- Ni<sub>3</sub>Al (trinickel aluminide) (space group Pm-3m, no. 221), N in an interstitial position (N<sub>i</sub>), NH<sub>3</sub>/H<sub>2</sub> atmosphere at 1 bar per gas, in the absence of compound formation: PBEsol on rescaled r²SCAN geometries (remark: not checked against measurements; run without spin, though r2SCAN would give the crystal moments) log10 of the nitrogen solubility (atoms per host atom) at 100 °C -3.3
- RuTi (space group Pm-3m, no. 221), N in an interstitial position (N<sub>i</sub>), in equilibrium with N<sub>2</sub> at 1 bar, compound phases excluded: r²SCAN+rVV10 on rescaled r²SCAN geometries (remark: not checked against measurements) log10 of the nitrogen solubility (atoms per host atom) at 400 °C -2.1, log10 of the nitrogen solubility (atoms per host atom) at 800 °C -2.8